We ran HSE06+D3 on orthorhombic Pb3CrO6 (Cmc2_1) and found that its ω_max(Γ) in HSE06 without LO-TO splitting is 979 cm-1, its Raman scattering efficiency of the strongest peak above 50 cm⁻¹ (HSE06) is 1100.8 10⁻⁹ per cm and steradian, its fraction of the total integrated Raman intensity in the strongest peak (HSE06) is 23 %, its total Raman scattering efficiency above 50 cm⁻¹ (HSE06, LO modes excluded) is 4723.8 10⁻⁹ per cm and steradian and its position of the strongest Raman peak (HSE06) is 911 cm-1.
When LiNiMnO4 (Imma) is calculated with HSE06, the ω_max(Γ) in HSE06 without LO-TO splitting is 684 cm-1, the HSE06 IIR of the most intense line is 2051 km/mol per formula unit, the summed intensity of all IR-active modes per unit volume with the HSE06 hybrid functional is 81.88 km/mol per Å³, the fraction of the total IR intensity in the strongest line (HSE06) is 38 % and the HSE06 frequency of the most intense IR mode is 444 cm-1.
When Cu2ZnO4 (I41/amd) is calculated with HSE06, the ω_max(Γ) in HSE06 without LO-TO splitting is 719 cm-1, the HSE06 IIR of the most intense line is 2352 km/mol per formula unit, the summed intensity of all IR-active modes per unit volume with the HSE06 hybrid functional is 43.91 km/mol per Å³, the fraction of the total IR intensity in the strongest line (HSE06) is 69 % and the HSE06 frequency of the most intense IR mode is 634 cm-1.
We ran HSE06 on orthorhombic Ba4InTaO8 (Cmmm) and found that its ω_max(Γ) in HSE06 without LO-TO splitting is 800 cm-1, its HSE06 IIR of the most intense line is 2761 km/mol per formula unit, its summed intensity of all IR-active modes per unit volume with the HSE06 hybrid functional is 54.50 km/mol per Å³, its fraction of the total IR intensity in the strongest line (HSE06) is 22 % and its HSE06 frequency of the most intense IR mode is 319 cm-1.
We ran HSE06 on tetragonal BaMgBiF (P4/nmm) and found that its ω_max(Γ) in HSE06 without LO-TO splitting is 272 cm-1, its Raman scattering efficiency of the strongest peak above 50 cm⁻¹ (HSE06) is 1341.4 10⁻⁹ per cm and steradian, its total Raman scattering efficiency above 50 cm⁻¹ (HSE06, LO modes excluded) is 2510.4 10⁻⁹ per cm and steradian, its fraction of the total integrated Raman intensity in the strongest peak (HSE06) is 53 % and its position of the strongest Raman peak (HSE06) is 87 cm-1.
We ran HSE06 on CuZn2AlSe4 (I-42m) and found that its ω_max(Γ) in HSE06 without LO-TO splitting is 354 cm-1, its HSE06 IIR of the most intense line is 619 km/mol per formula unit, its summed intensity of all IR-active modes per unit volume with the HSE06 hybrid functional is 9.30 km/mol per Å³, its fraction of the total IR intensity in the strongest line (HSE06) is 37 % and its HSE06 frequency of the most intense IR mode is 354 cm-1.
We ran HSE06 on alpha-Cu(IO3)2 and found that its ω_max(Γ) in HSE06 without LO-TO splitting is 841 cm-1, its Raman scattering efficiency of the strongest peak above 50 cm⁻¹ (HSE06) is 311.0 10⁻⁹ per cm and steradian, its total Raman scattering efficiency above 50 cm⁻¹ (HSE06, LO modes excluded) is 2028.7 10⁻⁹ per cm and steradian, its fraction of the total integrated Raman intensity in the strongest peak (HSE06) is 15 % and its position of the strongest Raman peak (HSE06) is 806 cm-1.
We ran HSE06 on α-Zn3V2O8 and found that its ω_max(Γ) in HSE06 without LO-TO splitting is 932 cm-1, its Raman scattering efficiency of the strongest peak above 50 cm⁻¹ (HSE06) is 378.0 10⁻⁹ per cm and steradian, its total Raman scattering efficiency above 50 cm⁻¹ (HSE06, LO modes excluded) is 903.2 10⁻⁹ per cm and steradian, its fraction of the total integrated Raman intensity in the strongest peak (HSE06) is 42 % and its position of the strongest Raman peak (HSE06) is 898 cm-1.